ωB97M-V//ωB97X-D3(BJ) gives gaseous MoO(acac) (name: (acetylacetonato)oxomolybdenum) (remark: not checked against measurements; spin-contaminated) an anion vertical detachment energy of 1.14 eV.

CCSD(T)//ωB97X-D3(BJ) predicts that gaseous RuOI2 (name: diiodooxoruthenium) (remark: not checked against measurements; probably a little low, as the bonds to iodine come out too short) has an anion vertical detachment energy of 3.12 eV.

CCSD(T)//ωB97X-D3(BJ) predicts that gaseous IrBr4 (name: iridium tetrabromide) (remark: not checked against measurements) has an anion vertical detachment energy of 4.57 eV.

B2GP-PLYP-D3(BJ)//ωB97X-D3(BJ) predicts that gaseous RuO(OH)2 (name: dihydroxooxoruthenium) (remark: not checked against measurements) has an anion vertical detachment energy of 2.11 eV.

ωB97M-V//ωB97X-D3(BJ) gives gaseous Zr(OH)2 (name: dihydroxozirconium) (remark: not checked against measurements) an anion vertical detachment energy of 0.68 eV.

ωB97M-V//ωB97X-D3(BJ) gives gaseous HfCpF3 (name: (cyclopentadienyl)trifluorohafnium) (remark: not checked against measurements; the ion is at best metastable) an anion vertical detachment energy of 1.18 eV.

PBE0-D3(BJ)//ωB97X-D3(BJ) predicts that gaseous IrCp(C2H4)(CO) (name: carbonyl(cyclopentadienyl)(ethylene)iridium) (remark: not checked against measurements; the ion is at best metastable) has an anion vertical detachment energy of 0.76 eV.

ωB97M-V//ωB97X-D3(BJ) predicts that gaseous RuI (name: ruthenium monoiodide) (remark: not checked against measurements; not a one-electron transition, so may not be a spectrum's first strong band; probably a little low, as the bonds to iodine come out too short) has an anion vertical detachment energy of 1.47 eV.

CCSD(T)//ωB97X-D3(BJ) predicts that gaseous FeI (name: iron monoiodide) (remark: not checked against measurements; probably a little low, as the bonds to iodine come out too short) has an anion vertical detachment energy of 1.79 eV.

PBE0-D3(BJ)//ωB97X-D3(BJ) predicts that gaseous MoCl2(CO) (name: carbonyldichloromolybdenum) (remark: not checked against measurements) has an anion vertical detachment energy of 2.74 eV.

CCSD(T)//ωB97X-D3(BJ) predicts that gaseous W(CO)(N2) (name: carbonyl(dinitrogen)tungsten) (remark: not checked against measurements) has an anion vertical detachment energy of 1.72 eV.

r²SCAN-D4//ωB97X-D3(BJ) predicts that gaseous CoI (name: cobalt monoiodide) (remark: not checked against measurements; includes a large, rough spin-orbit shift; a ground state's spin is unsure; probably a little low, as the bonds to iodine come out too short) has an anion vertical detachment energy of 1.75 eV.

CCSD(T)//ωB97X-D3(BJ) predicts that gaseous RhI2 (name: rhodium diiodide) (remark: not checked against measurements; probably a little low, as the bonds to iodine come out too short) has an anion vertical detachment energy of 3.58 eV.

B2GP-PLYP-D3(BJ)//ωB97X-D3(BJ) gives gaseous OsCl (name: osmium monochloride) (remark: not checked against measurements) an anion vertical detachment energy of 2.34 eV.

ωB97M-V//ωB97X-D3(BJ) gives gaseous SiF4(thf) (name: tetrafluoro(tetrahydrofuran)silicon) (remark: not checked against measurements; the ion is at best metastable) an anion vertical detachment energy (anion consists of loosely bound fragments) of 2.55 eV.

CCSD(T)//ωB97X-D3(BJ) predicts that gaseous In(O)Me (name: methyloxoindium) (remark: not checked against measurements; spin-contaminated) has an anion vertical detachment energy of 1.73 eV.